DFT results

formula & symmetry & system & method & remark & energy of substitution [eV] \\
\hline
BaSrPtZn & R3m & K substituting for Sr, 1 in 7 & HSE & - & 0.83 \\
MAX-phase GaMo$_2$C & - & substitutional vanadium impurity at the Mo site, 1 in 16 & r²SCAN & - & -0.99 \\
Y2IrRh3Ge4 & C222 & Bi substituting for Ge (next to 1 Ge and 4 Rh), 1 in 12 & HSE & doubtful: it includes the strain energy of another functional's geometry & 1.96 \\
Pb$_2$GaLiO$_6$ & P-31m & substitutional vanadium impurity at the Pb site, 1 in 6 & r²SCAN & doubtful: it includes the strain energy of another functional's geometry & -4.73 \\